DFT results

Calculations on Sr2Pt4GaAs3 (P-4m2) with r²SCAN yield a nearest neighbours (Pt–As) of 2.52 Å, a nearest neighbours (Pt–Ga) of 2.54 Å and a nearest neighbours (Sr–Pt) of 3.35 Å. With r²SCAN, we obtain for V2IrGa (Immm) a reflectance (450 nm) of 55 %, a reflectance (550 nm) of 55 %, a reflectance (633 nm) of 56 % and a reflectance (650 nm) of 57 %. With r²SCAN, we obtain for PdAsO4 (Pnc2) a magnetic moment of 0.00 μB per atom. Calculations on Sr3RhBi3 (C2/m) with r²SCAN+rVV10 yield a volume of 31.9 Å³ per atom. Calculations on NaLiSc2F8 (Cmmm) with r²SCAN yield a volume of 12.6 Å³ per atom. Calculations on Co2CrSi (Fm-3m) with r²SCAN yield a mean Bader basin volume (Co) of 11.3 Å³, a mean Bader basin volume (Cr) of 9.2 Å³ and a mean Bader basin volume (Si) of 11.8 Å³. With r²SCAN, we obtain for RhBiSb (P21/c) a sunlight absorbed by an opaque piece of 45 %, a daylight through a 10 nm film of 14 %, a width of hyperbolic range of 0.00 eV and a mean interband ε2 from 800 to 2500 nm of 27. Calculations on Fr2PmAgBr6 (Fm-3m) with r²SCAN+rVV10 yield a distance to the next valence band of 0.00 eV.